Calculated properties

DyTaN2(111) slab [Pnma]; r2SCAN; γ_surf: 1.8 J m-2
GaSeCl(010) slab [Pnnm]; r²SCAN+rVV10; γ_surf: 0.1 J m-2
AgCd2InSb4(001) slab [Pc]; r2SCAN; γ_surf: 0.3 J m-2
calcium-ferrite-type CaGa2O4 [Pnma], (011) surface; r2SCAN; γ_surf: 1.5 J m-2
Ir3InB(110) slab [Pm-3m]; r2SCAN; γ_surf: 1.9 J m-2
La3Ac4Te8(001) slab [I4/mmm]; r²SCAN+rVV10; γ_surf: 0.6 J m-2
Ca4LuO(BO3)3(001) slab [Cm]; r2SCAN; γ_surf: 1.1 J m-2
KTaO2(10-11) slab [P63/mmc]; r2SCAN; γ_surf: 1.1 J m-2
FeCoPt(103) slab [I4mm]; r2SCAN; γ_surf: 2.0 J m-2
Rh5Si3(121) slab [Pbam]; PBEsol; γ_surf: 2.2 J m-2
ScTi2Ru3 [P-3m1], (10-10) surface; r2SCAN; γ_surf: 2.6 J m-2
TmPd2Sn(111) slab [Fm-3m]; r2SCAN; γ_surf: 1.3 J m-2